otherwise hydrogen-terminated Si(001) 2x1 surface, reaction SiH2CH3* + H* → SiH2* + CH4(g) (elimination from an adsorbed fragment; the group's CH3 leaves with the other site's H) at the two atoms of one dimer (Ge-SiH2CH3 and Ge-H), cell cross-section 2.36 nm² parallel to the surface / HSE06-D3(BJ)//r2SCAN+rVV10 (remark: not checked against measurements; the path's product lies well above the lowest) / reaction energy (to the separated products) 1.77 eV / reaction energy (to the adsorbed products, before desorption) 1.63 eV / desorption energy of the gaseous product 0.14 eV
methyl-terminated amorphous SiO₂ with residual OH (2.8 Si-CH₃ and 1.4 OH per nm²), a model of SiOCH, reaction O-[C4H12NSi]* + RuCp2 → O-Ru(C5H5)* + [C4H12NSi]C5H5 (RuCp2 = bis(cyclopentadienyl)ruthenium) at a full inhibitor layer of bis(dimethylamino)dimethylsilane (bound by SiMe2(NMe2)2 + H* → SiC4H12N* + C2H7N; 0.7 per nm²), cell footprint 1.45 nm² / r2SCAN+rVV10 (remark: one patch of a glass that a learned potential made; the slab may have a lower form) / Bader charge of the reacting O atom at the transition state -1.58 e / Bader charge of the reacting Si atom at the transition state 2.98 e / Bader charge of the reacting Ru atom at the transition state 0.81 e / Bader charge of the reacting C atom at the transition state -0.54 e
reaction Ti(CH3CH(CH3)O)4* + H* → Ti(CH3CH(CH3)O)3* + CH3CH(CH3)OH* on Al-terminated γ-TiAl(110) / RPBE//rev-vdW-DF2 / activation barrier from the separately adsorbed reactants 1.72 eV
amorphous In-Zn mixed oxide with a molar In-to-Zn ratio of 5:1, O atom (bonded to 4 In; 2.14 Å from the defect) at an O vacancy (charge +2; the missing O was bonded to 3 In; nearest metals In at 2.0 Å, In at 2.3 Å, In at 2.7 Å, In at 3.2 Å and In at 3.3 Å) / r²SCAN (remark: not checked against measurements; a learned potential made the glass; without the cell's charged background, about 0.2 eV higher per unit of positive charge; with the core hole its sign may differ) / initial-state O 1s binding-energy shift (relative to its element's mean in the defect-free film) 0.37 eV / initial-state O 1s binding-energy shift (relative to the same atom without the defect) 0.78 eV
aqueous [TeCl5]⁻, distorted square pyramidal, singlet / B3LYP-D4/C-PCM with no outer waters / zero-point energy 12.1 kJ/mol / coordination number of Te 5
complex of hydrogen with silicon-site phosphorus close to where SiO₂ meets (001)-oriented Si, 3.7 Å deep in Si, measured from interface 1 / r²SCAN (remark: one site in one model; this method missed its lab check) / Si-H bond length (charge state 0) 1.479 Å / harmonic Si-H stretch wavenumber (charge state 0) 2183 cm-1 / anharmonic Si-H stretch wavenumber (charge state 0) 2097 cm-1 / harmonic Si-D stretch wavenumber (charge state 0) 1571 cm-1 / anharmonic Si-D stretch wavenumber (charge state 0) 1526 cm-1
hydroxylated monoclinic HfO2(-111), with 2.3 terminal OH and 2.3 bridging OH per nm², band of the C-N stretch of NH bonded to C and Hf (mixed with the bend of CH bonded to two C; one mode per cell) at the reacting site after the step OH* + aniline → NHPh* + H2O, 1.3 nm² cell / rev-vdW-DF2 (remark: the product may have lower forms) / mean length of the stretching bonds 1.406 Å
α-Al₂O₃, V_O, total spin moment of 1 μB in the -1 charge state and 0 μB in the -2 charge state / HSE (remark: one charge is never the lowest (negative U); such values missed their lab check) / emission width at 0 K (hole capture at charge -2) 0.71 eV
Si(100)-2×1 with the dangling bond of every dimer atom saturated by one F, etch step (*Si)2SiF2 + H2O(g) → (*Si)SiF2(OH) + *SiH (H2O breaking the Si-Si back bond; once the site has reacted with 1 F2), computational cell spanning 1.18 nm² in the surface plane / HSE06-D3(BJ)//r2SCAN+rVV10 with a CCSD(T) cluster correction (remark: not checked against measurements) / adsorption energy before reaction (negative if bound) -0.47 eV / reaction energy (from the separated reactants to the product) -1.04 eV
O vacancy near the interface of monoclinic-phase HfO₂(001) on an amorphous SiO₂ layer, 1.5 Å into monoclinic HfO₂ from interface 1, site bonded to 3 Hf / r²SCAN (remark: one site in one model; one charge is only metastable; the same calculation in HSE06 missed its lab check) / transition level above valence band of monoclinic HfO2 (0/-1) 4.62 eV / transition level above valence band of monoclinic HfO2 (-1/-2) 5.03 eV
one In atom on free-standing monolayer 1H-MoS2 with two neighbouring S vacancies in the upper face / r2SCAN+rVV10 (remark: not checked against measurements) / barrier to pass through the sheet from where it lands (from above) 4.82 eV / barrier to pass through the sheet from where it lands (from below) 4.48 eV
amorphous Ga-Zn mixed oxide with a molar Ga-to-Zn ratio of 5:1, O atom (bonded to 1 Ga and 2 Zn; 3.15 Å from the defect) at an O vacancy holding two H (charge +2; as one H on metal and a hydroxyl; the missing O was bonded to 3 Ga; nearest metals Ga at 1.8 Å, Ga at 1.9 Å, Ga at 2.2 Å, Ga at 3.4 Å and Ga at 3.7 Å) / r²SCAN (remark: not checked against measurements; a learned potential made the glass; without the cell's charged background, about 0.2 eV higher per unit of positive charge; with the core hole its sign may differ) / initial-state O 1s binding-energy shift (relative to its element's mean in the defect-free film) -0.76 eV / initial-state O 1s binding-energy shift (relative to the same atom without the defect) 0.14 eV